DFT (PBEsol) predicts that the band of the Si-O stretch of OH bonded to Hf and Si (one mode per cell) at the reacting site before the step O-Hf(OMe)3* + H2S → O-Hf(OMe)2(SH)* + MeOH (earlier: Hf(OMe)4 monomer binds at O-H and loses OMe as MeOH) on SiO$_2$(101) (α-cristobalite, 4.9 single silanols/nm²) (1.6 nm² per periodic cell) has a d$_{avg}$ of the bonds involved in the stretching mode of 1.673 angstrom.
r2SCAN+rVV10 predicts that the band of the Zr-O stretch of O bonded to Hf and Zr (mixed with the symmetric Hf-O stretch of O bonded to Hf and Zr; the higher in wavenumber of 2 such; one mode per cell) at the reacting site after the step O-H* + O-HfCl3* → (O)2HfCl2* + HCl (earlier: HfCl4 binds at O-H and loses Cl as HCl) on hydroxylated m-ZrO$_2$($\bar{1}$11) (4.5 μ-OH per nm²) (1.3 nm² per periodic cell) (remark: the product may have lower forms) has a d$_{avg}$ of the bonds involved in the stretching mode of 1.941 angstrom, a Cartesian force constant of the bonded pair projected onto the bond axis of 16.2 eV/Å² and a share of the assigned vibration in the band of 54 %.
DFT (PBEsol) gives the band of the N-C stretch of CH2 bonded to C and N (mixed with the N-C stretch of CH3 bonded to N; 3 modes per cell) at the reacting site after the step Si-H* + Hf(NEtMe)4 → Si-Hf(NEtMe)3* + HNEtMe on (111) face of silicon with one hydrogen atom chemisorbed on each outermost atom (1.2 nm² per periodic cell) (remark: the product may have lower forms) a d$_{avg}$ of the bonds involved in the stretching mode of 1.450 angstrom.
r2SCAN+rVV10 predicts that the band of the C-C stretch of CH bonded to two C and W (the 2nd highest in wavenumber of 3 such; one mode per cell) at the reacting site after the step aniline → NHPh* + H* (aniline dissociates at a bond to H) on W(110) (clean) (1.1 nm² per periodic cell) (remark: the product may have lower forms) has a d$_{avg}$ of the bonds involved in the stretching mode of 1.461 angstrom and a Cartesian force constant of the bonded pair projected onto the bond axis of 21.8 eV/Å².
r2SCAN+rVV10 gives the band of the antisymmetric Hf-O stretch of OH bonded to two Hf (3 modes per cell) at the reacting site after the step O-H* + HfCl4 → O-HfCl3* + HCl on hydroxylated monoclinic HfO2(001), with 7.6 bridging OH per nm² (1.1 nm² cell) (remark: the product may have lower forms) a d$_{avg}$ of the bonds involved in the stretching mode of 2.122 angstrom and a Cartesian force constant of the bonded pair projected onto the bond axis of 6.1 eV/Å².
DFT (PBEsol) predicts that the band of the O-H stretch of weakly hydrogen-bonded OH bonded to two Ir (one mode per cell) at the reacting site after the step Ru(EtCp)2 → C14H17Ru* + H* (Ru(EtCp)2 dissociates at a C-H bond of an ethyl's CH3) on Ir(111), with a quarter layer of O in fcc hollows (2×2) (1.0 nm² per periodic cell) (remark: the product may have lower forms) has a d$_{avg}$ of the bonds involved in the stretching mode of 0.985 angstrom.
DFT (PBEsol) gives the band of the Si-H stretch of SiH bonded to two Ge and Si (one mode per cell) at the reacting site before the step H* + H* → H2(g) (at neighbouring atoms of two dimers in one row (Si-H and Si-H)) on otherwise clean Si0.25Ge0.75(001)-2×1 (2.5 nm² per periodic cell) a d$_{avg}$ of the bonds involved in the stretching mode of 1.506 angstrom.
rev-vdW-DF2 gives the band of the O-H stretch of OH bonded to Ga (one mode per cell) at the reacting site after the step O-SiH3* + H2O → O-SiH2(OH)* + H2 (earlier: SiH3(NiPr2) binds at O-H and loses NiPr2 as HNiPr2) on InGaZnO$_4$ (amorphous, surface OH: 6.9 nm⁻²) (1.2 nm² per periodic cell) (remark: one small patch, and a learned potential made the glass; the product may have lower forms) a d$_{avg}$ of the bonds involved in the stretching mode of 0.973 angstrom.
DFT (PBEsol) gives the band of the symmetric Si-N stretch of NH bonded to two Si (mixed with the skeletal bend at Si bonded to C, N and two O; antisymmetric Si-O stretch of O bonded to C and Si; the higher in wavenumber of 2 such; one mode per cell) at the reacting site after the step N-H* + Si(nPr)(OMe)3 → N-Si(nPr)(OMe)2* + MeOH on β-Si$_3$N$_4$(0001) (NH$_2$: 6.0 nm⁻², NH: 6.0 nm⁻²) (1.5 nm² per periodic cell) (remark: the product may have lower forms) a d$_{avg}$ of the bonds involved in the stretching mode of 1.733 angstrom.
DFT (PBEsol) gives the band of the Ga-O stretch of OH bonded to Ga (3 modes per cell) at the reacting site after the step O-H* + SiMe3(NMe2) → O-SiMe3* + HNMe2 on OH/H-terminated GaAs(110) (one OH on each surface Ga, one H on each surface As) (1.4 nm² per periodic cell) (remark: the product may have lower forms) a d$_{avg}$ of the bonds involved in the stretching mode of 1.822 angstrom.
DFT (PBEsol) gives the band of the S-H stretch of weakly hydrogen-bonded SH2 bonded to Zn (the 2nd highest in wavenumber of 4 such; one mode per cell) on zincblende ZnS(110) surface with one H$_2$S adsorbed per surface Zn atom and 1/3 of the molecules dissociated to SH + H (1.2 nm² per periodic cell) a d$_{avg}$ of the bonds involved in the stretching mode of 1.385 angstrom.
DFT (PBEsol) gives the band of the Al-Cl stretch of Cl bonded to Al and Rh (one mode per cell) at the reacting site after the step AlCl3 → AlCl2* + Cl* on bare Rh(111) (1.0 nm² cell) (remark: the product may have lower forms) a d$_{avg}$ of the bonds involved in the stretching mode of 2.254 angstrom.
rev-vdW-DF2 predicts that the band of the C-H stretch of CH2 bonded to two C (the lower in wavenumber of 2 such; one mode per cell) at the reacting site after the step Ru(chd)(CO)3 → Ru(chd)(CO)2* + CO (chd = 1,3-cyclohexadiene) on hydroxylated α-Al$_2$O$_3$(0001) with a bridging OH density of 15.3 nm⁻² (1.4 nm² per periodic cell) (remark: the product may have lower forms) has a d$_{avg}$ of the bonds involved in the stretching mode of 1.107 angstrom.
rev-vdW-DF2 predicts that the band of the Ru-C stretch of CH bonded to two C and Ru (mixed with the skeletal bend at CH bonded to two C and Ru; the higher in wavenumber of 2 such; one mode per cell) at the reacting site after the step RuCp2 → Ru(C5H5)* + C5H5* on Ru(0001) (clean) (1.0 nm² per periodic cell) (remark: the product may have lower forms) has a d$_{avg}$ of the bonds involved in the stretching mode of 2.179 angstrom.
r2SCAN+rVV10 gives the band of the antisymmetric Cu-O stretch of O bonded to three Cu (2 modes per cell) at the reacting site after the step RuO4 → RuO3* + O* on Cu(111) (clean) (0.9 nm² per periodic cell) (remark: the product may have lower forms) a d$_{avg}$ of the bonds involved in the stretching mode of 1.868 angstrom and a Cartesian force constant of the bonded pair projected onto the bond axis of 9.4 eV/Å².
DFT (PBEsol) gives the band of the P-H stretch of PH bonded to Ga, In and P (one mode per cell) at the reacting site before the step Zn(CH3)2(g) + H* → ZnCH3* + CH4(g) (at a surface P atom; with one H on each dimer) on H/In$_{0.5}$Ga$_{0.5}$P(001)-2×2 (1.3 nm² per periodic cell) a d$_{avg}$ of the bonds involved in the stretching mode of 1.428 angstrom.